Ga6As5Sb [Pmm2] by PBEsol => bulk modulus B 64 GPa
Ca6SnS8 [Fm-3m] by PET-OMat-S (machine-learned potential) => bulk modulus B 50 GPa
Li4CuNCl2 [Immm] by PBEsol => bulk modulus B 41 GPa
LiSi2As3 [Imm2] by PBEsol => bulk modulus B 54 GPa